Simulation summary

Task: estimate the r2SCAN ΔSCF on r2SCAN+rVV10 geometries result for an N atom (bonded to 2 C and Zr, and to Ga of the surface) of intact adsorbed Zr(NMe2)4 on bare, unpassivated amorphous InGaZnO$_4$ (adsorbed at an areal density of 0.86/nm²) (remark: not checked against measurements; one small patch, and a learned potential made the glass; partly dissociated, with a bond stretched by over 18%).
Answer: N 1s core-level shift relative to N bonded to 2 C and Zr in gas-phase Zr(NMe2)4 1.16 eV, initial-state term of the N 1s BE shift against N bonded to 2 C and Zr in tetrakis(dimethylamido)zirconium(IV) vapour 2.20 eV and final-state (screening) part of the N 1s shift (relative to N bonded to 2 C and Zr in gaseous Zr(NMe2)4) -1.04 eV